{"compound": "reaction TaH(NH3)Cp2* → TaHCp2* + NH3* on N-terminated ε-TaN(10-11)", "method": "rev-vdW-DF2", "remark": "the barrier may be far too high, as the path may not begin at the reactant's lowest pose", "Ta-N distance in the transition state (breaking bond) [Å]": 2.77, "magnitude of the transition state's imaginary frequency (rigid slab) [cm-1]": 123, "net Bader charge on the adsorbate in the transition state [e]": -0.53, "zero-point correction to the forward barrier [eV]": -0.04}